Calculated properties

- Zn7S4Se3 in R3m, R3m order with 43% unlike pairs: PBE0 (remark: doubtful: it includes the strain energy of another functional's geometry) configurational energy relative to the ordered R3m structure containing 29% unlike pairs 0.147 meV atom⁻¹